First-principles data

We ran HSE06 on r2SCAN geometries on an O atom (bonded to 1 In, 1 Ga and 2 Zn; 2.98 Å from the defect) at an O vacancy (charge 0; the missing O was bonded to 1 In and 2 Ga; nearest metals Ga at 1.5 Å, Ga at 1.7 Å, In at 2.4 Å, In at 3.2 Å and Ga at 3.6 Å) in non-crystalline InGaZnO4 formed by cooling at 3 kelvin per picosecond (remark: such values missed their lab check; a learned potential made the glass) and found that its C_Q (e²qQ/h) of ¹⁷O is 3.28 MHz.